{"formula": "HfSeTe", "case": "phosphorus-for-selenium substitution (P_Se) in a sheet, 12.5% P-doped, at an in-plane biaxial strain of +2.4%", "xc": "GGA-PBE", "work function Φ [eV]": 5.51}
{"formula": "IrCoSi2", "sg": "P2_1, monoclinic", "xc": "GGA-PBEsol", "a-axis length [Å]": 4.562, "b [Å]": 4.594, "lattice parameter c [Å]": 4.579, "mass density [g cm⁻³]": 10.63, "mean nearest-neighbor separation [Å]": 2.356, "conventional unit-cell parameter β [°]": 90.06}